Computed values

According to r2SCAN meta-GGA, La₂CuInSe₅ (space group Pnma, no. 62) has an electron DOS mass mde of 0.39 m₀, an effective density of states for electrons at room temperature of 6.2e+18 cm^-3, an E_CB2 − E_CB1 of 0.00 eV, a hole eff. mass of 2.1 m₀, a valence band DOS mass of 2.1 m₀ and an effective valence band density of states (300 K) of 7.7e+19 cm^-3.